First-principles data

compound	space group	system	method	remark	A_iso(¹⁹⁵Pt) [MHz]
wurtzite AlN	P63mc	Pt on Al's site, charge -1, spin 1, about Cs symmetry, nucleus: Pt with 4 N at 2.11 to 2.17 Å, part of the defect and with the most spin	HSE06	transition-metal guests' couplings missed their lab check; much of the isotropic part may be the PAW potential's error; the orbital term is left out, and may be large	-669